Calculated properties

formula; symmetry; method; result
monoclinic Sr2CaSnTeSe3; Pm; GGA-PBEsol; calculated band gap 1.6 eV
tetragonal Mg2CdZn2Te5; I-4m2; r2SCAN meta-GGA; hole mass (harmonic mean over directions) 0.354 m_e